Calculated properties

Crystal, Symmetry, Case, experiment, Method, Remark, Calculated smallest valence-to-conduction band gap at the same k-point [eV]
orthorhombic Ga2AlSb3, Imm2, -2% [100] uniaxial strain, -, HSE06@PBE, "doubtful: the k-mesh, or the interpolation on it, may be too coarse", 1.172
rhombohedral NaInSe2, R-3m, -1.2% [1-100] uniaxial strain, -, HSE06@PBE, -, 2.046
trigonal germanium carbide, P3m1, "under biaxial strain of -4.5% in the (0001) plane, other dimensions fixed", -, PBEsol+D3(BJ), -, 3.416
4H-SiC, P63mc, -2.4% biaxial strain in the (0001) plane, "unstrained SiC (3C, F-43m): smallest direct gap 6.0 eV (298 K)", DFT-LDA, -, 3.199
hexagonal ordered W0.25Mo0.75Se2, P-6m2, +0.5% [1-100] uniaxial strain, -, rev-vdW-DF2, -, 1.259
Ga2AlP2As, P3m1, -, -, GGA-PBEsol, -, 1.186
monoclinic YBiH2O4, Pm, -, -, GGA-PBEsol, -, 3.120
WSeTe, -, sheet, -, GLLB-SC, -, 1.995
monoclinic PNb2VO10, Pm, -, -, HSE, -, 2.378
orthorhombic GeSi5, Imm2, +3.6% shear deformation between [100] and [001], -, GW (G0W0 from PBEsol), -, 1.525
In3GaSe4, P3m1, -, -, PBE0@PBE, -, 1.627
orthorhombic AsTaF8, Cmmm, at p = 1.5 GPa, -, HSE06@PBE, -, 4.445
Mg2InVO6, Cc, "+3% biaxial strain in the (001) plane, other dimensions held", -, r²SCAN, -, 2.275
hawleyite (cadmium sulphide), -, -, "band gap 2.42 eV (sphalerite, 298 K)", PW91, -, 1.001
monoclinic RbKAu6S4, Cm, -, -, GGA-PBE, -, 1.415
hexagonal Si3As3N, P6_3/m, ε_biax = +1.5% in the (0001) plane, -, HSE06@PBE, -, 1.662